First-principles data

Compound; Symmetry; System; Functional; Result
monoclinic Rb4HClBr2; P2/m; -; SOGGA; formation enthalpy -1.4 eV/atom
hexagonal MnCoGe; P63/mmc; (10-10)-plane biaxial strain: +2.4%; PBEsol; V/N 12 Å³/atom